Calculated properties

r²SCAN run on C15 NbCr2, nickel-on-niobium substitution, 1 in every 8 substituted finished: electronic density of states near the Fermi level (within about 0.4 eV) = 0.942 states/eV per atom
r²SCAN run on InCr4CoSe8 [F-43m, cubic], neutral cobalt antisite on the chromium site, 28-atom cell, chemical potentials of the pure elements (remark: doubtful: it includes the strain energy of another functional's geometry) finished: formation enthalpy = 1.2 eV
GGA-PBEsol run on Pd6InSn [P-6m2, hexagonal] finished: electronic density of states near the Fermi level (within about 0.4 eV) = 0.546 states/eV per atom
sX-LDA run on (11-20)-oriented Sr2Au2PAs surface [P-6m2, hexagonal], 4.4 Å thick film finished: electron affinity = 3.0 eV
GGA-PBEsol run on Mg3Y3AuCu2 [P-62m, hexagonal] finished: cell volume per atom = 21 Å3/atom
HSE03 run on Ti2Mo2S5Te3 [P3m1], neutral S vacancy (site 3 of 5), 36-atom cell finished: electronic density of states near the Fermi level (within about 0.4 eV) = 0.217 states/eV per atom
HSE run on Nb6Fe7 [R-3m], Hf substituting for Nb (8-fold site), 16.7% Hf finished: electronic density of states near the Fermi level (within about 0.4 eV) = 0.521 states/eV per atom, spin polarisation near the Fermi level = 35.90 %, total spin magnetic moment of the cell = 16.33 μ_B, maximum site-projected spin moment = 3.121 μ_B
LDA run on Ga3Al2N4P [Cm, monoclinic], magnesium-on-aluminum substitution (site 1 of 2), 1 in every 6 substituted finished: theoretical energy gap between occupied and unoccupied states = 0.000 eV
HSE run on (110)-oriented Ti8Ta surface [I4/mmm, tetragonal], 12.2 Å thick film (remark: doubtful: it includes the strain energy of another functional's geometry) finished: surface energy σ = 1.8 J/m²
r2SCAN+D4 run on In5P3As2 [R-3m], (11-20) surface, 5.8 Å film finished: vacuum work function = 4.6 eV
GGA-PBEsol run on Ca3SiS [Imma] finished: hole effective mass (harmonic mean over directions) = 0.715 m₀, polycrystalline shear modulus in the Voigt-Reuss-Hill approximation = 17.27 GPa, E_Hill = 45.51 GPa, Poisson's ratio (Hill) = 0.318, polycrystalline P-wave velocity = 5.447 km/s, S-wave velocity of the polycrystalline material = 2.816 km/s
HSE run on GeSiN2O [Pmm2, orthorhombic], phosphorus-on-nitrogen substitution (next to 1 Ge and 2 Si), 1 in every 16 substituted finished: substitution energy E_sub = 2.5 eV
vdW-DF run on CaLaCuGa, thin film exposing the (110) face, approximately 10 Å thick, with Ba on the outermost Ca sites finished: electronic density of states near the Fermi level (within about 0.2 eV) = 0.644 states/eV per atom
r²SCAN run on ordered Ti4Al0.5Ga2.5 [C2/m, monoclinic] finished: average distance between Al and its 12 nearest neighbours = 2.753 Å, average distance between Ga and its 12 nearest neighbours = 2.751 Å
r²SCAN run on LaCu2InO4 [P-3m1, trigonal] finished: cell volume per atom = 16 Å3/atom
HSE run on Ga7Te10 [R32, rhombohedral], platinum-on-tellurium substitution (site 3 of 5), 1 in every 20 substituted finished: theoretical maximum gap around the Fermi energy = 1.412 eV, theoretical energy gap between occupied and unoccupied states = 1.412 eV